Simulation summary

BaCaSn (Pnma), (010) surface, 7.9 Å film
functional: HISS
calculated band gap: 0.39 eV

NbPt<sub>2</sub> (I4/mmm)
functional: MACE-MPA-0 (machine-learned potential)
shear modulus (Hill average): 47.08 GPa
Young's modulus (Hill average): 132.7 GPa
elastic constant C11: 269.6 GPa
elastic constant C12: 268.9 GPa
elastic constant C13: 167.2 GPa
elastic constant C33: 464.9 GPa

Mg3Zn3S4Te2 (P3m1), neutral Te vacancy (next to 4 Mg), 36-atom cell
functional: r2SCAN
mean outward shift of the defect site's first shell of neighbours: -0.342 Å
largest shift of a host atom: 0.491 Å

CdZn<sub>3</sub>S<sub>3</sub>Te (R3m), neutral Zn self-interstitial (Zn<sub>i</sub>), 32-atom cell
functional: evGW0@r²SCAN
calculated widest gap near the Fermi level: 2.735 eV
calculated gap between filled and empty levels: 2.735 eV

La<sub>2</sub>AuCu<sub>2</sub> (P4/mbm), neutral Au monovacancy (VAu), 30-atom cell
functional: HSE06
density of states within about 0.4 eV of the Fermi level: 0.637 states/eV per atom

CdHg<sub>4</sub>SeTe<sub>4</sub> (Imm2)
functional: Stillinger-Weber (force field)
lowest optical phonon at the zone centre (negative if imaginary): 31.16 cm⁻¹

Ca<sub>4</sub>Zn<sub>4</sub>AsP<sub>3</sub>H<sub>4</sub> (Cm)
functional: PBEsol
energy of mixing from CaZnPH and CaZnAsH in the P63mc structure: 1.801 meV/atom

Mg2NF (I41/amd), (110) surface, 4.4 Å film
functional: HSEsol
electron affinity: 3.74 eV

Ga<sub>6</sub>AlN<sub>7</sub> (Cm), neutral N monovacancy (VN) (site 2 of 7), 28-atom cell, from the pure elements
functional: PET-OMat-S (machine-learned potential)
formation energy: 2.72 eV

Nb3Au (Pm-3n), neutral Au vacancy, 32-atom cell, Au-rich
functional: PET-OMat-S (machine-learned potential)
formation energy: 3.43 eV

Y<sub>5</sub>RuCu<sub>4</sub> (P4/mmm)
functional: PBEsol
bulk modulus: 85 GPa

CaYSc<sub>2</sub>Se<sub>4</sub> (P2/m), neutral Y antisite on the Ca site (YCa), 32-atom cell
functional: r2SCAN
density of states within about 0.4 eV of the Fermi level: 0.520 states/eV per atom

CaAu<sub>2</sub>Al (Cmcm)
functional: PET-OMat-S (machine-learned potential)
volume: 21.2 Å³/atom

Hf<sub>3</sub>GaN (Cmcm), neutral H interstitial (H<sub>i</sub>), 30-atom cell, from the pure elements
functional: r²SCAN+SOC
remark: doubtful: it includes the strain energy of another functional's geometry
formation energy: -0.56 eV

Sc<sub>4</sub>RhAu<sub>2</sub>Ag (R-3m), (11-20) surface, 4.7 Å film
functional: PBEsol
work function: 3.50 eV

RhPt<sub>8</sub>Pd<sub>2</sub> (C2/m), (100) surface, 13.6 Å film
functional: SevenNet-l3i5 (machine-learned potential)
surface energy: 1.35 J/m2